Simulation summary

PBEsol+SOC gives TaWMo₂Si₈ (tantalum tungsten molybdenum silicide) [Pmmm] (+1.5% biaxial strain in the (100) plane) a theoretical electronic band gap of 0.00 eV.
In experiments on unstrained Si (Fd-3m), the hole mass is 0.54 m_e. PBEsol predicts that hexagonal diamond Si [P63/mmc] (+1.5% biaxial strain in the (0001) plane) (remark: doubtful: the gap is so narrow that the bands may be inverted) has a hole conductivity effective mass (directional harmonic mean) of 0.256 m_e.
PBE predicts that VSi2C3 [P3m1] (on the lattice of MoSi2C3) (remark: doubtful: the average over energy may be far from the value at the Fermi level itself, and can even change the other way) has an electronic DOS in a window of about ±0.4 eV centered on the Fermi energy of 0.300 states/eV per atom.
LDA predicts that SnSi₃Ge₄ [Cm] (+1.6% biaxial strain in the (001) plane) has a strain energy per atom of 6.202 meV atom⁻¹ and an average in-plane stress (tensile positive) of 2.736 GPa.
MACE-MPA-0 (machine-learned potential) gives Sc₂NbO₅ (scandium niobium oxide) [Cmc2₁] a Voigt–Reuss–Hill shear modulus of 51.14 GPa, a VRH Young's modulus of 137.5 GPa, a Poisson's ratio (Hill) of 0.344, a longitudinal sound velocity v_l (polycrystalline) of 7.273 km/s, a S-wave velocity of the polycrystalline material of 3.548 km/s and an elastic Debye temperature θ_D of 499.3 K.
PET-MAD-S 1.6 (machine-learned potential) gives MgTi11Si8 [P4/m] a lowest q = 0 optical phonon frequency ν_opt (minus sign if imaginary) of 118.4 cm-1.
PBE predicts that galena (lead sulfide) (+3.6% shear strain between [001] and [110]) has a mean nearest-neighbour distance of 3.005 Å, a minimum first-shell coordination distance d_min of Pb of 3.005 Å and a longest Pb bond length in the first coordination shell of 3.005 Å.
WC gives Si₉Ge₃N₁₆ [P1] (remark: doubtful) a CBM effective mass of 0.98 m_e.
PBE+SOC gives SnGe4Te5 [I4/mmm] (remark: doubtful: the gap is so narrow that the bands may be crossed or inverted) a theoretical direct band gap of 0.022 eV.
PW91 predicts that MnFe₆Pt intermetallic [Cmmm] has a magnetic moment of 2.26 μ_B/atom.
PBEsol+D3(BJ) predicts that In₂Ga₂AlP₅ (indium gallium aluminum phosphide) [C222] (remark: doubtful: it includes the strain energy of another functional's geometry) has an E_f of -0.29 eV/atom.
PW91 gives HfTa₂NbN₄ (hafnium tantalum niobium nitride) [P2/m] an E_f of -1.36 eV/atom.
r²SCAN predicts that a sheet of CdI₂ (cadmium iodide) has an E_vac − E_VBM of 6.61 eV.
PET-OMat-S (machine-learned potential) gives TiMo₃Fe₈ intermetallic [P3m1] (-0.5% uniaxial strain along [0001]) an atomic volume of 12.2 A^3/atom.
SCAN predicts that MgAu [Pm-3m] (on the lattice of LiAu) (remark: doubtful) has a ⟨v_F⟩ of 14.56 10⁵ m/s.
LDA gives B2 NiMn [Pm3̄m] (+2% biaxial strain in the (001) plane, other dimensions held) an electronic DOS in a window of about ±0.2 eV centered on the Fermi energy of 0.714 states/eV per atom, a ⟨v_F⟩ of 3.790 10⁵ m/s, an electron spin polarization in an energy window around E_F of -60.27 %, a largest local magnetic moment (spin contribution) of 3.649 μB, a strain energy per atom of 10.79 meV atom⁻¹ and an average in-plane stress (tensile positive) of 7.193 GPa.
PBE+D3 predicts that GeSi2N4 [Pm] has a theoretical direct band gap of 4.090 eV.
MACE-MPA-0 (machine-learned potential) predicts that SrMgHfTiO₆ [Pmmm] has an E_f of -3.04 eV/atom.
PBEsol gives CoAl₃ intermetallic [P4/mmm] (remark: without LO-TO splitting) a highest-frequency Γ mode without LO–TO splitting of 318 cm-1.
PBEsol gives VAlO3 [R32] (+1% uniaxial strain along [11-20]) a mean transverse normal strain of -0.318 %.
PBEsol gives Re₃Ir intermetallic [I4/mmm] an electronic DOS in a window of about ±0.2 eV centered on the Fermi energy of 0.739 states/eV per atom and a ⟨v_F⟩ of 5.745 10⁵ m/s.
MACE-MPA-0 (machine-learned potential) predicts that Ge₅S₂Se₃ [C2/m] has an atomic volume of 21.7 A^3/atom.
PBE gives V2TaNbO8 [Pm] (spins ferromagnetic) a magnetic moment of 0.28 μ_B/atom.
MACE-MPA-0+D3(BJ) (machine-learned potential) gives La₂YLuO₆ (lanthanum yttrium lutetium oxide) [Pm] (-1% uniaxial strain along [001]) an atomic volume of 14.7 A^3/atom.
PBEsol predicts that Sn₃Al intermetallic [P4/mmm] has an atomic volume of 23.9 A^3/atom.
Experiment gives AlP (F-43m) a zone-centre TO phonon of 54.6 meV, or 440 cm⁻¹ (300 K). r²SCAN predicts that zinc-blende AlP [F-43m] (remark: without LO-TO splitting) has a highest-frequency Γ mode without LO–TO splitting of 440 cm-1.
PBE predicts that Cs₂SnCdI₆ (cesium tin cadmium iodide) [P4/m] (-0.75% biaxial strain in the (100) plane) has a c-axis length of 6.305 Å, a density of 4.556 g cm⁻³, a mean nearest-neighbour distance of 3.234 Å, a minimum first-shell coordination distance d_min of Sn of 3.153 Å, a longest Sn bond length in the first coordination shell of 3.165 Å and a lattice strain perpendicular to the (100) planes of 0.844 %.
As measured, MgF2 (P42/mnm) at ambient pressure has an optical gap of 11.8 eV (single crystal, approximate one-photon absorption edge). HSE06 gives MgF2 [Pa-3] (at 20 GPa) a theoretical direct band gap of 10.49 eV.
r²SCAN gives Ti₃Mn₃InSb (titanium manganese indium antimonide) [Amm2] (remark: doubtful) a magnetic moment of 0.74 μ_B/atom.
PBE predicts that A-site-ordered perovskite SrCu₃Ru₄O₁₂ has an atomic volume of 10.5 A^3/atom.
optB86b-vdW predicts that PtNi₃SiGe₃ [Pm] (on the lattice of CoNi3SiGe3) has an electronic DOS in a window of about ±0.2 eV centered on the Fermi energy of 0.315 states/eV per atom.
PBE gives a sheet of CdZnCl₄ (cadmium zinc chloride) (+1% biaxial strain in its plane) an electron affinity (EA) of 3.99 eV.